DFT results

r2SCAN meta-GGA predicts that SrAgAuZn₂ [Imm2, orthorhombic] has a n(Ag 4d) per atom summed over filled states of 9.9, a centre of gravity of the occupied Ag 4d states with respect to the Fermi energy of -4.99 eV, a n(Au 5d) per atom summed over filled states of 9.8, a centre of gravity of the occupied Au 5d states with respect to the Fermi energy of -4.74 eV, a n(Zn 3d) per atom summed over filled states of 10 and a centre of gravity of the occupied Zn 3d states with respect to the Fermi energy of -7.47 eV.
r2SCAN meta-GGA gives La₂CoCu₃ [Pmm2, orthorhombic] a n(Cu 3d) per atom summed over filled states of 9.7 and a centre of gravity of the occupied Cu 3d states with respect to the Fermi energy of -3.19 eV.
r2SCAN meta-GGA predicts that Mo₃Ir₅ [Amm2, orthorhombic] has a n(Mo 4d) per atom summed over filled states of 5.2, a centre of gravity of the occupied Mo 4d states with respect to the Fermi energy of -3.14 eV, a n(Ir 5d) per atom summed over filled states of 7.8 and a centre of gravity of the occupied Ir 5d states with respect to the Fermi energy of -3.86 eV.
r2SCAN meta-GGA predicts that HfTiO₄ [P-1, triclinic] has a n(Hf 5d) per atom summed over filled states of 1.6, a barycentre of the filled part of the Hf 5d band referenced to the valence band edge E_v of -3.31 eV, a n(Ti 3d) per atom summed over filled states of 1.9, a barycentre of the filled part of the Ti 3d band referenced to the valence band edge E_v of -3.08 eV, a n(O 2p) per atom summed over filled states of 4.9 and a barycentre of the filled part of the O 2p band referenced to the valence band edge E_v of -2.29 eV.
r2SCAN+rVV10 gives InGa₃Se₄ [P6₃mc, hexagonal] a n(In 5s) per atom summed over filled states of 1.1, a barycentre of the filled part of the In 5s band referenced to the valence band edge E_v of -5.84 eV, a n(In 5p) per atom summed over filled states of 1.7, a n(Ga 4s) per atom summed over filled states of 1.1, a barycentre of the filled part of the Ga 4s band referenced to the valence band edge E_v of -6.79 eV and a n(Ga 4p) per atom summed over filled states of 1.8.
r2SCAN+rVV10 gives HgCdAsBr [Pmma, orthorhombic] a n(As 4p) per atom summed over filled states of 4.3, a barycentre of the filled part of the As 4p band referenced to the valence band edge E_v of -1.63 eV, a n(Br 4p) per atom summed over filled states of 5.7 and a barycentre of the filled part of the Br 4p band referenced to the valence band edge E_v of -2.41 eV.
r2SCAN+rVV10 gives C4H8Cl3NO [Cc] a n(C 2p) per atom summed over filled states of 2.7, a barycentre of the filled part of the C 2p band referenced to the valence band edge E_v of -5.26 eV, a n(H 1s) per atom summed over filled states of 0.7, a barycentre of the filled part of the H 1s band referenced to the valence band edge E_v of -5.07 eV, a n(O 2p) per atom summed over filled states of 4.7 and a barycentre of the filled part of the O 2p band referenced to the valence band edge E_v of -2.65 eV.
r2SCAN meta-GGA gives NaPd₂PtSi₂ [Imm2, orthorhombic] a n(Pd 4d) per atom summed over filled states of 9.3, a centre of gravity of the occupied Pd 4d states with respect to the Fermi energy of -3.91 eV, a n(Pt 5d) per atom summed over filled states of 9.1, a centre of gravity of the occupied Pt 5d states with respect to the Fermi energy of -4.03 eV, a n(Si 3p) per atom summed over filled states of 2.9 and a centre of gravity of the occupied Si 3p states with respect to the Fermi energy of -4.46 eV.